Simulation summary

compound, case, method, ⟨Z*⟩ of Sr [e], ⟨Z*⟩ of Hf [e], ⟨Z*⟩ of O [e]
"strontium-doped HfO₂ in the polar Pca2_1 phase, Sr on 3.12% of cation sites with compensating V_O on 1.56% of O sites", "(001) film, equibiaxial strain -2%, one SQS realization, cell contents Hf₃₁SrO₆₃", r2SCAN+rVV10, 2.68, 5.18, -2.59